vanadium aluminum oxide VAlO₃ (P2₁/m), (100) face, film 14.7 angstroms in thickness
functional: PBEsol
remark: not the ground state
largest spin moment on one atom: 1.606 μB